With r2SCAN, we obtain for ZrNi9In2 (space group #166) a plasma frequency of 3.22 eV, a root-mean-square Fermi velocity of 2.54 ×10⁵ m/s, a ρ0λ product of 13.5 ×10⁻¹⁶ Ω m², a minimum plasma energy ħω_p of 3.14 eV, a maximum Drude plasma frequency of 3.38 eV and an electrical resistivity times electron mean free path (ρ·λ) for transport along the best axis of 11.5 ×10⁻¹⁶ Ω m².
Calculations on Ba4Al3TiO4(PO4)4F4 (space group P-1) with r2SCAN yield a plasma frequency of 0.21 eV, a root-mean-square Fermi velocity of 0.63 ×10⁵ m/s, a ρ0λ product of 751 ×10⁻¹⁶ Ω m², a minimum plasma energy ħω_p of 0.01 eV, a maximum Drude plasma frequency of 0.30 eV and an electrical resistivity times electron mean free path (ρ·λ) for transport along the best axis of 368 ×10⁻¹⁶ Ω m².
Calculations on ScTiGe4 (space group #38) with r2SCAN yield a plasma frequency of 3.85 eV, a root-mean-square Fermi velocity of 5.63 ×10⁵ m/s, a ρ0λ product of 20.6 ×10⁻¹⁶ Ω m², a minimum plasma energy ħω_p of 2.49 eV, a maximum Drude plasma frequency of 4.83 eV and an electrical resistivity times electron mean free path (ρ·λ) for transport along the best axis of 14.3 ×10⁻¹⁶ Ω m².
Calculations on ZrTi2Ni3PdAs4 (space group #6) with r2SCAN yield a plasma frequency of 0.98 eV, a root-mean-square Fermi velocity of 1.90 ×10⁵ m/s, a ρ0λ product of 107 ×10⁻¹⁶ Ω m², a minimum plasma energy ħω_p of 0.78 eV, a maximum Drude plasma frequency of 1.08 eV and an electrical resistivity times electron mean free path (ρ·λ) for transport along the best axis of 89.7 ×10⁻¹⁶ Ω m².